Simulation summary

LDA run on Ti4WNi3 (space group P4/mmm, tetragonal) finished: theoretical energy gap = 0.00 eV
WC run on SrPbSe2 (space group R-3m, rhombohedral) (remark: doubtful: it includes the strain energy of another functional's geometry) finished: formation energy = -1.28 eV per atom
BEEF-vdW run on BiTeO (space group I4/mmm, tetragonal), lattice fixed to that of BiSeO finished: electronic density of states near the Fermi level (within about 0.2 eV) = 0.084 states/eV per atom
r2SCAN run on InGa5P5Sb (space group P3m1), on the lattice of InGa5As5Sb finished: average nearest-neighbour interatomic distance = 2.472 Å, ⟨d⟩ from the P site to its 4 NNs = 2.501 Å
r2SCAN run on K3InP2 (space group Ibam, orthorhombic) (remark: doubtful) finished: direction-averaged optical dielectric constant = 5.768, n_avg (long-wavelength limit, mean over directions) = 2.402
GW (G₀W₀@HSE06) run on YScIn2N4 (space group Pmm2, orthorhombic) finished: theoretical minimum direct energy gap = 2.638 eV
r2SCAN run on GaB4P4Sb (space group I-4, tetragonal) finished: theoretical energy gap = 1.23 eV
HSE06 run on Rb2Sc2F4Br3Cl (space group I4mm, tetragonal), (001) biaxial strain, ε = -4.5% finished: theoretical minimum direct energy gap = 5.115 eV
SevenNet-0 (machine-learned potential) run on RuCuAl (space group P4/nmm) finished: cell volume per atom = 13.2 Å³/atom
HSE06 run on Ag2AsS3 (space group Imm2, orthorhombic) (remark: doubtful: it relaxed to a cell whose proportions differ from the given one's by over 8%; without LO-TO splitting) finished: highest phonon wavenumber at q = 0 (without LO–TO splitting) = 397 cm-1
HSE06 run on Ag2In2SeSTe2 (space group P1, triclinic) finished: cell length a = 6.266 Å, unit-cell edge length b = 6.303 Å, cell length c = 7.463 Å, volumetric mass density = 5.596 g/cm3, average nearest-neighbour interatomic distance = 2.606 Å
PBEsol run on Hf2SeS (space group Imma, orthorhombic) finished: theoretical energy gap = 0.00 eV
r2SCAN run on B2 CoFe, biaxially strained by -3% in the (111) plane, cell otherwise fixed finished: average nearest-neighbour interatomic distance = 2.392 Å, d_min(Fe–first shell) = 2.392 Å, maximum distance from Fe to its first-shell neighbors = 2.458 Å
AM05 run on Pt (platinum) (space group I4/mmm, tetragonal) finished: electronic density of states near the Fermi level (within about 0.2 eV) = 1.137 states/eV per atom, average electron speed at the Fermi level = 6.500 10⁵ m/s
HSE06 run on Na2TeBr3Cl3 (space group Cm, monoclinic) finished: formation energy = -1.07 eV per atom
PBE0-1/3+SOC run on In3GaAl3Sb7 (space group R3m) finished: theoretical minimum direct energy gap = 1.458 eV
PET-OMAD-S (machine-learned potential) run on La2S2Se (space group Immm, orthorhombic) finished: cell volume per atom = 32.7 Å³/atom
AM05 run on InAl2NP2 (space group Imm2) (remark: doubtful) finished: harmonic mean of the directional hole effective masses = 0.271 mₑ
HSE06 run on β-gallia (space group C2/m, monoclinic), -0.8% uniaxial strain parallel to [100] finished: theoretical energy gap = 4.13 eV; vs observed: unstrained Ga2O3 (C2/m): band gap = 4.9 eV (direct)
HSE06 run on ScIn2AlN4 (space group Cmmm), at 1.5 GPa finished: theoretical energy gap = 2.28 eV
PBEsol run on LaPt4Zn (space group Cmmm) finished: incompressibility = 176 GPa
r2SCAN run on TaW3 (space group Immm, orthorhombic), biaxially strained by +2% in the (001) plane, cell otherwise fixed finished: electronic density of states near the Fermi level (within about 0.2 eV) = 0.360 states/eV per atom, average electron speed at the Fermi level = 7.533 10⁵ m/s, E_strained − E_unstrained = 25.71 meV/atom, average in-plane stress (tensile positive) = 11.97 GPa
r2SCANh+SOC run on Al2Te5 (space group Cmc21), +2% biaxial strain in the (001) plane finished: theoretical minimum direct energy gap = 1.670 eV
r2SCAN run on Ir2PtNiAl2 (space group P4mm) finished: electronic density of states near the Fermi level (within about 0.2 eV) = 0.680 states/eV per atom